tetragonal NiBe$_5$B (No. 123)
functional: DFT (r2SCAN)
bulk elastic modulus: 156 GPa

tetragonal BaRh$_2$SnGe (No. 129)
functional: DFT (r2SCAN)
bulk elastic modulus: 62 GPa

tetragonal NaCu$_2$SiO$_4$ (No. 121)
functional: DFT (r2SCAN)
bulk elastic modulus: 113 GPa

rhombohedral Li$_3$BiS$_3$ (No. 161)
functional: DFT (r2SCAN)
bulk elastic modulus: 31 GPa

vacancy-ordered double perovskite rubidium hexachlorohafnate (No. 225)
functional: DFT (r2SCAN)
bulk elastic modulus: 14 GPa

rhombohedral Rb$_3$Mo$_7$S$_{14}$F$_3$ (No. 146), no spin
functional: r2SCAN+rVV10
bulk elastic modulus: 38 GPa

tetragonal GdNi$_2$B$_2$ (No. 139)
functional: DFT (r2SCAN)
bulk elastic modulus: 136 GPa

TlAuCl2 (Pa-3)
functional: DFT (r2SCAN)
bulk elastic modulus: 14 GPa